{"compound": "Sn21Au21Pt4Sc25Sb4", "space_group": "R3m", "method": "DFT-HSE06", "calculated E_gap [eV]": 0.41}
{"compound": "Zn2SbI", "space_group": "I-42d", "method": "DFT-HSE06", "calculated E_gap [eV]": 2.01}
{"compound": "Mg2TiGeO6", "space_group": "R3", "method": "DFT-r2SCAN", "magnetic moment per atom [μ_B/atom]": 0.00}
{"compound": "Ti3HfAlMg3N8", "space_group": "R-3m", "method": "DFT-r2SCAN", "E_form [eV atom⁻¹]": -1.58}
{"compound": "In2BaO4", "space_group": "Pna2_1", "method": "r2SCANh", "ε∞": 3.54, "frequency of the softest optical mode at the Brillouin-zone center [cm^-1]": 43, "maximum phonon frequency ω_max at Γ (with NAC) [cm^-1]": 666}
{"compound": "γ-magnesium orthogermanate", "method": "DFT-HSE06", "calculated E_gap [eV]": 5.25, "experiment": "Mg2GeO4 (spinel, Fd-3m): optical gap 5.1 eV (film, spectroscopic ellipsometry)"}
{"compound": "Be3WN4", "space_group": "Pmn21", "system": "temperature: 300", "method": "Boltzmann equation in r2SCAN", "direction-averaged lattice contribution to the thermal conductivity at 300 K from Boltzmann transport theory at the r2SCAN level [W/m·K]": 30.75, "κ_lat along the lowest-conductivity axis (T = 300 K, r²SCAN) [W/m·K]": 26.0, "κph anisotropy ratio (max/min, 300 K, r2SCAN-BTE)": 1.26, "r2SCAN BTE mode-averaged phonon linewidth normalized by frequency at 300 K [%]": 0.55, "r2SCAN BTE coherent share of κ_lat at 300 K [%]": 0.83}
{"compound": "C15 Laves phase Pd2Ba", "space_group": "Fd-3m", "method": "DFT-r2SCAN", "median-to-maximum ratio of the plasma frequencies along the three principal axes": 1, "fraction of incident solar radiation absorbed by a flat surface [%]": 51, "daylight transmittance at a film thickness of 10 nm [%]": 23, "plasmonic quality factor −ε1/ε2 at 633 nm": 0.00, "optical reflectance for 633 nm light [%]": 54, "reflectance difference between polarizations at 633 nm [points]": 0}